## CsZnCdBO3Cl2 [R3]
MACE-MPA-0+D3(BJ) (machine-learned potential) results
ΘD (elastic): 214.9 K